{"formula": "Ba3ZrHf2O9", "sg": "P4/mmm", "xc": "r2SCAN", "effective mass of electrons [m_0]": 0.54}
{"formula": "ordered In0.5Al0.5N", "sg": "P-6m2, #187", "xc": "r2SCAN", "effective mass of electrons [m_0]": 0.16}
{"formula": "ordered Ge0.5Si0.5O2", "sg": "P2_1/c, #14", "xc": "r2SCAN", "effective mass of electrons [m_0]": 0.31}
{"formula": "indium gallium nitride InGa2N3", "sg": "Cm, #8", "case": "ε_[010] = -3%, uniaxial", "xc": "PBEsol", "effective mass of electrons [m_0]": 0.09}
{"formula": "GeSnS2Se2", "sg": "P3m1", "xc": "optB88-vdW", "remark": "doubtful: the gap is so narrow that the bands may be inverted", "effective mass of electrons [m_0]": 0.38}
{"formula": "scandium aluminum oxide Sc3AlO6", "sg": "R3, #146", "xc": "LDA", "effective mass of electrons [m_0]": 2.35}
{"formula": "rubidium lanthanum zirconium sulfide RbLaZr2S6", "sg": "P4/mmm, #123", "xc": "PBE", "remark": "doubtful: the gap is so narrow that the bands may be inverted", "effective mass of electrons [m_0]": 0.24}
{"formula": "Sc2In2AlN5", "sg": "C2/m", "case": "+1.5% uniaxial strain along [010]", "xc": "r2SCAN", "effective mass of electrons [m_0]": 0.57}
{"formula": "Pb2AlBiO6", "sg": "Fm-3m", "case": "at 4 GPa", "xc": "r2SCAN", "effective mass of electrons [m_0]": 0.26}
{"formula": "ordered Sn0.625Ge0.375O", "sg": "Imm2, #44", "xc": "rVV10", "effective mass of electrons [m_0]": 0.31}
{"formula": "tetragonal yttrium oxide chloride", "sg": "P4/nmm, #129", "case": "+1.5% equibiaxial strain in (001)", "xc": "mBJ", "effective mass of electrons [m_0]": 1.00}
{"formula": "zirconium orthosilicate", "sg": "C2, #5", "case": "at p = 4 GPa", "xc": "PBEsol", "effective mass of electrons [m_0]": 1.61}
{"formula": "otavite (cadmium(II) carbonate)", "sg": "R-3c, #167", "case": "+4.5% equibiaxial strain in (0001)", "xc": "PBEsol", "effective mass of electrons [m_0]": 0.51}
{"formula": "Ge3Si11", "sg": "Imm2, #44", "case": "uniaxial [100] strain of +3%, laterally clamped", "xc": "r2SCAN", "effective mass of electrons [m_0]": 0.30}
{"formula": "gallium scandium aluminum nitride Ga4ScAlN6", "sg": "Cm, #8", "case": "ε_[001] = -1.2%, uniaxial", "xc": "r2SCAN+D3(BJ)-ATM", "effective mass of electrons [m_0]": 0.24}
{"formula": "lead sulphide", "sg": "Cmcm, #63", "case": "fixed SnS cell", "xc": "rev-vdW-DF2", "effective mass of electrons [m_0]": 0.20, "observed": "PbS (Fm-3m): electron mass = 0.16 m_e (300 K, n-type, 1-17e17 cm-3, apparent Faraday mass assuming spherical energy surfaces, Faraday rotation)"}